## F1 Gd1 O1 [P4/nmm]
DFT (PBEsol) results
largest atomic spin magnetic moment: 6.864 Bohr magnetons

## Mo1 O3 Y1 [Pnma], -1.2% [001] uniaxial strain
r2SCAN+D3(BJ)-ATM results
remark: not the ground state
largest atomic spin magnetic moment: 1.890 Bohr magnetons

## Gd1 O2 Sc1 [R3̄m], at 8 GPa
DFT (PBEsol) results
largest atomic spin magnetic moment: 6.828 Bohr magnetons

## Mn1 Pt1 Se4 [P2/m]
DFT (LDA) results
remark: not the ground state; doubtful: it relaxed to a cell whose proportions differ from the given one's by over 8%
largest atomic spin magnetic moment: 2.340 Bohr magnetons

## Mg5 Ni1 O6 [C2/m]
PBEsol+SOC results
largest atomic spin magnetic moment: 1.521 Bohr magnetons
maximum on-site orbital magnetic moment (absolute value): 0.132 Bohr magnetons

## CdV2Te4 [C2/m], on the lattice of MgV2Te4
DFT (PBEsol) results
largest atomic spin magnetic moment: 1.976 Bohr magnetons

## F6 Ni1 Pd1 [R3̄]
hybrid DFT (HSE06) results
largest atomic spin magnetic moment: 1.795 Bohr magnetons

## O6 Pb1 Ru1 Te1 [P312], biaxially strained by +1% in the (0001) plane
DFT (r2SCAN) results
largest atomic spin magnetic moment: 1.280 Bohr magnetons
strain energy: 2.505 meV/atom
average in-plane normal stress (+ tensile, − compressive): 2.810 GPa

## thortveitite-type Cr₂P₂O₇
hybrid DFT (HSE06) results
remark: not the ground state
largest atomic spin magnetic moment: 3.327 Bohr magnetons

## CaNi4O8 [R-3m], +1.5% biaxial strain in the (0001) plane, other dimensions held
mBEEF results
largest atomic spin magnetic moment: 1.639 Bohr magnetons

## Hf3 P4 V1 [P3m1]
DFT (LDA) results
remark: doubtful
largest atomic spin magnetic moment: 0.000 Bohr magnetons

## ordered MnS₀.₂₅Se₀.₇₅ [Cm]
r2SCAN+rVV10 results
remark: not the ground state
largest atomic spin magnetic moment: 4.541 Bohr magnetons

## C5 Cr1 Si3 Ti1 [P3m1], biaxially strained by +1% in the (0001) plane
r2SCAN+rVV10 results
largest atomic spin magnetic moment: 1.822 Bohr magnetons
strain energy: 3.149 meV/atom
average in-plane normal stress (+ tensile, − compressive): 4.494 GPa

## Mo2TiS3Se3 [R3], on the lattice of Zr2TiS3Se3
HSEsol results
largest atomic spin magnetic moment: 1.708 Bohr magnetons

## Rb2CrH5 [P4/mmm]
DFT (r2SCAN) results
remark: not the ground state
largest atomic spin magnetic moment: 2.354 Bohr magnetons

## FeCuC5N6O [I4mm], +2.4% biaxial strain in the (001) plane, other dimensions held
r2SCAN+rVV10 results
largest atomic spin magnetic moment: 0.746 Bohr magnetons
strain energy: 11.57 meV/atom
average in-plane normal stress (+ tensile, − compressive): 3.720 GPa